First-principles data

At the r²SCAN level, tetragonal ordered Hf₀.₇₅Ti₀.₂₅Pd₃ (P4/mmm, No. 123) shows a states at Fermi level with spin-orbit coupling of 0.15 per eV per atom.

At the r²SCAN level, Rb2EuF6 (P-3m1) shows an other spins edge below the valence band top of 0.60 eV and an other spins edge above the conduction band bottom of 3.70 eV.

At the r²SCAN level, Zr5Ge2Te (I4/mcm) shows a field gradient Vzz (Ge) of 8.65 ×10²¹ V/m², a field gradient's asymmetry (Ge) of 0.47, a quadrupole coupling size (Ge) of 41.0 MHz, a highest NQR line (Ge) of 6.71 MHz, a field gradient Vzz (Te) of 8.35 ×10²¹ V/m² and a field gradient's asymmetry (Te) of 0.00.

According to r²SCAN, tetragonal La₂Ir₄ZnSi₃ (P-4m2, No. 115) has a nearest neighbours (Ir–Si) of 2.42 Å, a nearest neighbours (Ir–Zn) of 2.50 Å and a nearest neighbours (La–Ir) of 3.16 Å.

At the r²SCAN+U+rVV10 level, triclinic CuPt₂F₁₂ (P-1, No. 2) shows a volume of 12.2 Å³ per atom.

At the r²SCAN level, orthorhombic Ti₃MoNi (Cmcm, No. 63) shows a field gradient Vzz (Mo) of -1.33 ×10²¹ V/m², a field gradient's asymmetry (Mo) of 0.63, a quadrupole coupling size (Mo) of 0.709 MHz, a highest NQR line (Mo) of 0.199 MHz, a field gradient Vzz (Ni) of 2.41 ×10²¹ V/m² and a field gradient's asymmetry (Ni) of 0.13.

According to r²SCAN, orthorhombic Zr₃Pd (Cmcm, No. 63) has a reflectance (450 nm) of 61 %, a reflectance (550 nm) of 60 %, a reflectance (633 nm) of 63 % and a reflectance (650 nm) of 64 %.

At the r²SCAN+U shifted to the HSE06 gap level, orthorhombic Fe₂WO₆ (Pnnm, No. 58) shows a refractive index at 589 nm (along a) of 2.37, a refractive index at 589 nm (along b) of 2.58 and a refractive index at 589 nm (along c) of 2.48.